Computed values

Crystal, System, Functional, Remark, Result
amorphous InGaZnO4, "Zn atom (neighbours O at 1.86, 1.87, 2.13 and 2.16 Å; nearest metal In at 2.87 Å; 2.88 Å from the defect) at an O vacancy holding two H (charge +1; as two H on metals; the missing O was bonded to 1 Ga and 2 Zn; nearest metals Zn at 1.7 Å, Zn at 2.6 Å, Ga at 3.5 Å, Zn at 3.5 Å and Zn at 3.5 Å)", LAK on r2SCAN geometries, a learned potential made the glass; this form is never the stable one in HSE06, l = 0 component of the spin population in the atom's PAW augmentation sphere -0.001 electrons; α minus β p-electron population in the atom's PAW sphere 0.000 electrons; d spin density integrated over the atom's PAW sphere 0.005 electrons
amorphous SiO2 with 4.1 Si-CH3 per nm², "C atom (in C3H6O2; bonded to 2 H and 2 C) of reacted EtCOOH (turned into C4H9O2 (with CH3 from the slab, on Si)), coverage 0.69 per nm²", PBEsol ΔSCF on r2SCAN+rVV10 geometries, "not checked against measurements; one small patch, and a learned potential made the glass; other products may be lower", core-level C 1s binding-energy shift (relative to C bonded to 2 H and 2 C in gaseous EtCOOH) -1.49 eV
bond-breaking step RuO4* → RuO3* + oxygen adatom on ruthenium (0001) with a preadsorbed CO density of 5.9 nm⁻², supercell area of 1.02 nm², optB88-vdW//rev-vdW-DF2, the same calculation in rev-vdW-DF2 missed its lab check on clean surfaces' barriers; the clean surface's value is doubtful, "change in apparent activation energy relative to the clean surface, both measured from the gas phase 0.62 eV"
hydroxylated m-HfO2(-111) slab with 2.3 singly coordinated and 2.3 bridge-bonded OH groups per nm² of surface, "C atom (bonded to 3 H and C) of intact adsorbed EtSH, coverage 0.76 × 10¹⁴ cm⁻²", PBEsol ΔSCF on r2SCAN+rVV10 geometries, "its lab check passed, but had no case like this", "C 1s core-level binding energy (CLBE, from the surface's pre-adsorption vacuum level, aligned to one measured peak) 290.12 eV"